1. CoPt₅ (Cmmm, no. 65): DFT (r2SCAN) volume per atom 14.8 Å³ per atom
2. WMoSe₂Te₂ (Cm, no. 8): r²SCAN+D3(BJ) volume per atom 23.3 Å³ per atom
3. MoWCrPdN (Pmmm, no. 47): MACE-MPA-0 (machine-learned potential) volume per atom 13.2 Å³ per atom
4. TiZr₃Pd₂ (P4mm, no. 99): DFT (r2SCAN) volume per atom 19.0 Å³ per atom